DFT results

According to r²SCAN+rVV10, the reaction OMe* → O* + CH3* (ligand's decomposition on a metal; following MeOH → OMe* + H) on Ru(0001) clean surface (1.01 nm² surface cell) (remark: not checked against measurements) has a reaction energy ΔE of -1.01 eV and a ΔE_rxn, product at the best site found of -1.11 eV.

At the rev-vdW-DF2 level, the reaction Mo(EtCp)* + H* → Mo* + EtCpH* on Mo(110) (EtCpH: 1-ethylcyclopentadiene) (remark: this method puts whole depositions too far uphill) shows a ΔE of reaction with adsorbates at infinite separation of 0.68 eV.